| Crystal | Symmetry | Case | Method | Remark | Result |
|---|---|---|---|---|---|
| Co2Hf3Zn3 | No. 157 | neutral cobalt vacancy (V_{Co}), 24-atom host supercell, chemical potentials taken from the elemental phases | TM | doubtful: it includes the strain energy of another functional's geometry | defect formation enthalpy ΔH_f 1.1 eV |
| F4Fr5H | No. 87 | (001)-oriented surface, 6.1 Å thick layer | r²SCAN+D4 | - | VBM depth below vacuum 3.3 eV |
| Al2AsInSb2 | No. 44 | (010)-oriented surface, 19.4 Å thick layer | r²SCAN+rVV10 | - | VBM depth below vacuum 5.1 eV |
| strontium orthovanadate (Sr3V2O8) | No. 166 | sodium substituting for vanadium (Na_{V}), 1 of 4 replaced | DFT (r2SCAN) | doubtful: two programs disagree under PBEsol | net magnetic moment of the simulation cell (spin only) 4 Bohr magnetons; maximum local spin moment 0.964 Bohr magnetons |
| uranyl fluoride (UO2F2) | No. 166 | isolated sheet, 4-layer | HISS | - | calculated smallest valence-to-conduction band gap at the same k-point 6.433 eV; harmonic average of the effective mass of holes over crystal directions 5.687 m0 |
| Hf2In3Zr | - | (010) slab, film thickness ca. 13 Å, Miller indices {110} referred to the underlying tetragonal lattice | rev-vdW-DF2 | - | density of electronic states g(E) within roughly 0.2 eV on either side of the Fermi level 0.690 states/eV per atom |
| CaFeGe2Mn | No. 119 | neutral germanium-on-iron antisite (Ge_{Fe}), supercell of 25 atoms | DFT (r2SCAN) | - | mean outward relaxation of the nearest neighbours around the defect 0.100 Å; maximum displacement of a host atom from its unrelaxed position 0.114 Å |
| TaNb5V2C4 | Pm | neutral Ta-on-Nb antisite (site 1 of 5), 24-atom cell | HSE03 | - | density of electronic states g(E) within roughly 0.4 eV on either side of the Fermi level 0.325 states/eV per atom |
| BaBiGePt2 | No. 11 | - | DFT (PBEsol) | - | average volume per atom 23 A^3/atom |
| SiGe | Pnnm | (100) surface, 11.1 Å film, hydrogen-capped | WC | - | CBM depth below vacuum 3.7 eV |
| Co2SnZr2 | No. 127 | (101)-oriented surface, 11.9 Å thick layer | DFT (PBEsol) | - | surface energy σ 1.9 J m⁻² |
| CuF5PdRb | No. 74 | neutral palladium-on-copper antisite (Pd_{Cu}), 32-atom host supercell, chemical potentials taken from the elemental phases | DFT (r2SCAN) | doubtful | defect formation enthalpy ΔH_f 1.1 eV |
| KNaZnO2 | C2/c | (001) surface, 8.9 Å film | DFT (r2SCAN) | - | calculated bandgap energy 2.2 eV |
| HfN2OZr | No. 107 | neutral zirconium vacancy (V_{Zr}), supercell of 25 atoms | vdW-DF-cx | doubtful: the moment doesn't fit the electron count, so bands are partly filled on this k-mesh | net magnetic moment of the simulation cell (spin only) 3.238 Bohr magnetons; maximum local spin moment 0.507 Bohr magnetons |
| Al5Co2Ni2Pt | No. 99 | neutral aluminum vacancy (V_{Al}) (next to 5 Al, 4 Co and 4 Pt), supercell of 40 atoms | DFT (PBEsol) | - | density of electronic states g(E) within roughly 0.4 eV on either side of the Fermi level 0.440 states/eV per atom |
| RhSn2 | I4/mcm | (101) surface, 4.2 Å film | HISS | doubtful: it includes the strain energy of another functional's geometry | surface energy σ 0.9 J m⁻² |